Calculated properties

amorphous SiO₂ with 4.1 OH/nm², reaction Mo(CO)6 → Mo(CO)5* + CO at a full inhibitor layer of butyl(dimethylamino)dimethylsilane (bound by SiMe2(nBu)(NMe2) + H* → SiC6H15* + C2H7N; 2.1 per nm²), 1.45 nm² periodic slab model | r²SCAN+rVV10 (remark: not checked against measurements; one patch of a glass that a learned potential made; the slab has a lower form) | apparent barrier (transition state vs. separated reactants) 1.22 eV | activation barrier relative to the adsorbed state 1.68 eV | transition-state energy difference between the inhibited and uninhibited surfaces (inhibited − uninhibited, each at its best site) 0.84 eV | E(adsorbed products) − E(separated reactants) 0.89 eV | energy of the separated products relative to the separated reactants 0.90 eV